Computed values

[r²SCAN+rVV10 with PBEsol's Born charges and ε∞] (Ga, Sb) co-doped rutile TiO2 with 1 Ga and 1 Sb on Ti sites in 16 formula units, lowest arrangement found, stress-free, space group Fmm2, the ideal rutile cell's axes a ≤ b, single domain at 0 K and fixed strain (remark: this method missed its lab check; functionals disagree over twofold along one direction; the cell is polar, so this may be a frozen ferroelectric's response; undoped rutile TiO2 comes out much too soft): smallest principal static dielectric constant εs,min = 258, intermediate principal static dielectric constant = 281, ε_static (largest eigenvalue) = 334
[r²SCAN+rVV10 with PBEsol's Born charges and ε∞] rutile TiO2 with 4 Sb for Ti and 1 Ti vacancy in 12 formula units, lowest arrangement found, stress-free, space group Pmm2, the ideal rutile cell's axes a ≤ b, single domain at 0 K and fixed strain (remark: this method missed its lab check; the rutile cell can't hold a distortion that may lower it; a very soft mode makes the permittivity uncertain along one axis; functionals disagree over twofold along one direction; the cell is polar, so this may be a frozen ferroelectric's response; undoped rutile TiO2 comes out much too soft): smallest principal static dielectric constant εs,min = 39.5, intermediate principal static dielectric constant = 81.6, ε_static (largest eigenvalue) = 234
[LDA] perovskite SrZrO3 with 2 Sn for Zr in 8 formula units, one quasi-random cell, stress-free, space group P21/m, pseudocubic axes a ≤ b ≤ c, single domain at 0 K and fixed strain (remark: the same calculation in r2SCAN+rVV10 missed its lab check): smallest principal static dielectric constant εs,min = 23.7, intermediate principal static dielectric constant = 26.8, ε_static (largest eigenvalue) = 29.3
[LDA] (111) CaTiO3/CaZrO3 perovskite SL, 2 and 2 cation planes in turn, stress-free, space group Pc, pseudocubic axes a ≤ b ≤ c, single domain at 0 K and fixed strain (remark: the same calculation in r2SCAN+rVV10 missed its lab check; r2SCAN+rVV10 overestimates undoped CaTiO3's permittivity): smallest principal static dielectric constant εs,min = 57.2, intermediate principal static dielectric constant = 64.4, ε_static (largest eigenvalue) = 75.4
[LDA] Sr5Ti4O13:Zr (Ruddlesden-Popper structure, 1 Zr in place of Ti per 2 f.u.), stress-free, space group C2, the ideal Ruddlesden-Popper cell's axes a ≤ b, single domain at 0 K and fixed strain (remark: the same calculation in r2SCAN+rVV10 missed its lab check; a very soft mode makes the permittivity uncertain along one axis; functionals disagree on whether it's polar): smallest principal static dielectric constant εs,min = 48.6, intermediate principal static dielectric constant = 238, ε_static (largest eigenvalue) = 249
[LDA] rutile-phase TiO2 containing 1 Sc in place of Ti and 1 Cl in place of O per 16 formula units, lowest arrangement found, stress-free, space group Cm, the ideal rutile cell's axes a ≤ b, single domain at 0 K and fixed strain (remark: the same calculation in r2SCAN+rVV10 missed its lab check; the rutile cell can't hold a distortion that may lower it; the cell is polar, so this may be a frozen ferroelectric's response; undoped rutile TiO2 comes out much too soft): smallest principal static dielectric constant εs,min = 38.1, intermediate principal static dielectric constant = 165, ε_static (largest eigenvalue) = 166
[LDA] Sr4Ti3O10:Ba (Ruddlesden-Popper structure, 1 Ba in place of Sr per 2 f.u.), stress-free, space group Amm2, the ideal Ruddlesden-Popper cell's axes a ≤ b, single domain at 0 K and fixed strain (remark: the same calculation in r2SCAN+rVV10 missed its lab check; functionals disagree over twofold along one direction): smallest principal static dielectric constant εs,min = 36.5, intermediate principal static dielectric constant = 220, ε_static (largest eigenvalue) = 234
[r²SCAN+rVV10 with PBEsol's Born charges and ε∞] perovskite BaTiO3 with 2 N for O and 1 O vacancy in 8 formula units, lowest arrangement found, stress-free, space group P1, pseudocubic axes a ≤ b ≤ c, single domain at 0 K and fixed strain (remark: this method missed its lab check; functionals disagree over twofold along one direction; the cell is polar, so this may be a frozen ferroelectric's response): smallest principal static dielectric constant εs,min = 28.7, intermediate principal static dielectric constant = 43.7, ε_static (largest eigenvalue) = 191
[PBEsol] (110) BaTiO3/BaSnO3 perovskite SL, 3 and 1 cation planes in turn, stress-free, space group Pmm2, pseudocubic axes a ≤ b, single domain at 0 K and fixed strain (remark: the same calculation in r2SCAN+rVV10 missed its lab check; the cell is polar, so this may be a frozen ferroelectric's response): smallest principal static dielectric constant εs,min = 23.8, intermediate principal static dielectric constant = 72.7, ε_static (largest eigenvalue) = 176
[r²SCAN+rVV10 with PBEsol's Born charges and ε∞] (In, Li) co-doped rutile TiO2 (1 Ti-site In and 1 interstitial Li in 16 f.u.), lowest arrangement found, stress-free, space group P1, the ideal rutile cell's axes a ≤ b, single domain at 0 K and fixed strain (remark: this method missed its lab check; the rutile cell can't hold a distortion that may lower it; undoped rutile TiO2 comes out much too soft): smallest principal static dielectric constant εs,min = 101, intermediate principal static dielectric constant = 170, ε_static (largest eigenvalue) = 181
[LDA] perovskite BaTiO3 with 1 La for Ba and 1 K for Ba in 8 formula units, lowest arrangement found, stress-free, space group Cm, pseudocubic axes a ≤ b ≤ c, single domain at 0 K and fixed strain (remark: the same calculation in r2SCAN+rVV10 missed its lab check; functionals disagree over twofold along one direction; the cell is polar, so this may be a frozen ferroelectric's response): smallest principal static dielectric constant εs,min = 86.6, intermediate principal static dielectric constant = 185, ε_static (largest eigenvalue) = 209
[PBEsol] perovskite SrTiO3 with 4 Sr replaced by Ba in a supercell of 8 formula units, one quasi-random cell, (110) film at -2% biaxial strain, space group Ama2, pseudocubic axes a ≤ b, single domain at 0 K and fixed strain (remark: the same calculation in r2SCAN+rVV10 missed its lab check; for one orientation of the dopants; the cell is polar, so this may be a frozen ferroelectric's response; omits the quantum motion that keeps real SrTiO3 non-polar): smallest principal static dielectric constant εs,min = 70.2, intermediate principal static dielectric constant = 81.6, ε_static (largest eigenvalue) = 136
[LDA] perovskite KTaO3 with 4 Ta replaced by Nb in a supercell of 8 formula units, one quasi-random cell, stress-free, space group Cc, pseudocubic axes a ≤ b ≤ c, single domain at 0 K and fixed strain (remark: the same calculation in r2SCAN+rVV10 missed its lab check; the cell is polar, so this may be a frozen ferroelectric's response; the soft mode is very sensitive to the pseudopotentials): smallest principal static dielectric constant εs,min = 154, intermediate principal static dielectric constant = 217, ε_static (largest eigenvalue) = 234
[r²SCAN+rVV10 with PBEsol's Born charges and ε∞] RP Sr5Sn4O13, stress-free, space group Cmc21, the ideal Ruddlesden-Popper cell's axes a ≤ b, single domain at 0 K and fixed strain (remark: not checked against measurements): smallest principal static dielectric constant εs,min = 13.9, intermediate principal static dielectric constant = 14.8, ε_static (largest eigenvalue) = 18.8
[LDA] anatase TiO2 co-doped with 2 In and 1 W on Ti sites per 16 formula units, lowest arrangement found, stress-free, space group C2, the ideal anatase cell's axes a ≤ b, single domain at 0 K and fixed strain (remark: the same calculation in r2SCAN+rVV10 missed its lab check; the cell is polar, so this may be a frozen ferroelectric's response): smallest principal static dielectric constant εs,min = 22.1, intermediate principal static dielectric constant = 85.0, ε_static (largest eigenvalue) = 92.7
[r²SCAN+rVV10 with PBEsol's Born charges and ε∞] rutile-phase TiO2 containing 1 W in place of Ti and 2 N in place of O per 16 formula units, lowest arrangement found, stress-free, space group Fmm2, the ideal rutile cell's axes a ≤ b, single domain at 0 K and fixed strain (remark: this method missed its lab check; a very soft mode makes the permittivity uncertain along one axis; functionals disagree over twofold along one direction; the cell is polar, so this may be a frozen ferroelectric's response; undoped rutile TiO2 comes out much too soft): smallest principal static dielectric constant εs,min = 197, intermediate principal static dielectric constant = 295, ε_static (largest eigenvalue) = 1540